Computed values

[vdW-DF3-opt1] WCoGe [Pnma]: cell volume per atom = 13 Å3/atom
[r2SCAN+rVV10] Ge4SiC5 [R3m]: a-axis length = 3.023 Å, unit-cell parameter c = 47.57 Å, density ρ = 5.009 g/cm^3, average distance from each atom to its closest neighbor = 1.883 Å
[r²SCAN] HfZrIr2Co2In2 [P-4m2], (001)-plane biaxial strain: -0.8% (remark: doubtful): strain energy = 1.412 meV per atom
[PET-OMat-S (machine-learned potential)] Co2Rh3Pt2 [C2/m]: cell volume per atom = 14 Å3/atom
[GGA-PBEsol] Fe3CoNi4 [C2/m], on the lattice of Fe3CoPd4 (remark: doubtful): electronic DOS in a window of about ±0.2 eV centered on the Fermi energy = 0.912 states/eV per atom, spin polarization around the Fermi energy = -62.33 %
[M06-2X] CuAl2AsSe2 [I-4m2]: calculated minimum vertical band gap = 4.393 eV
[r²SCAN] BaAuP [P-6m2], +1.5% uniaxial strain along [0001], other dimensions held: electronic DOS in a window of about ±0.2 eV centered on the Fermi energy = 0.103 states/eV per atom, strain energy = 1.486 meV per atom, uniaxial stress (tension positive) = 1.414 GPa
[HSE06+D3] CO2 [P42/mnm], started as P42/mnm: unit-cell parameter c = 4.816 Å, density ρ = 1.607 g/cm^3, average distance from each atom to its closest neighbor = 1.162 Å, minimum distance from C to any other atom = 1.162 Å; vs expt.: CO2 (dry ice, Pa-3): density = 1.563 g/cm³
[WC] SrLaZn2Si2 [Pmma]: electronic DOS in a window of about ±0.4 eV centered on the Fermi energy = 0.512 states/eV per atom
[r²SCAN] Mo5Ru3Ni2 [Cm], at 10 GPa: longest center-to-vertex distance in the Ni coordination polyhedron = 2.912 Å, volume change = -3.358 %
[HSE] Cu2HgGeSe2Te2 [P1]: calculated band-gap energy = 0.3 eV
[GGA-PBEsol] NbWCu2Al4 [C222], ordered variant in P-4m2: electronic DOS in a window of about ±0.4 eV centered on the Fermi energy = 0.613 states/eV per atom, total-energy difference E − E(ordered C2) = 6.617 meV per atom
[MACE-MPA-0 (machine-learned potential)] calcium metatantalate (CaTa2O6) [P4/mmm]: frequency of the lowest Γ-point optical mode (negative values denote imaginary frequencies) = -52.97 cm⁻¹
[vdW-DF-cx] C18H10Cl2O2S2 [P-1] (remark: doubtful): electron effective mass = 6.26 m₀
[r2SCAN+D3(BJ)] C4Cl4S3 [P-1], 1.5 GPa: longest center-to-vertex distance in the Cl coordination polyhedron = 2.069 Å, volume change = -9.280 %
[HSE] InPb2 [I4/mmm] (remark: doubtful): average v_F = 13.32 10⁵ m/s